Calculated properties

RbLiCl2 [No. 63], (100) surface plane, d_slab = 8.2 Å
functional: r2SCAN+D4+SOC
remark: doubtful: it includes the strain energy of another functional's geometry
surface energy σ: 0.26 J m-2